DFT results

* isolated Zr⁰–Tc⁰ atom pair, lowest electronic state found, relative to the separate atoms: scalar-relativistic ωB97M-V (remark: not checked against measurements) interaction energy (0.7 Å apart) 840.0 eV, interaction energy (0.8 Å apart) 508.7 eV, interaction energy (0.9 Å apart) 303.2 eV, interaction energy (1 Å apart) 179.5 eV, interaction energy (1.1 Å apart) 106.0 eV, interaction energy (1.2 Å apart) 61.77 eV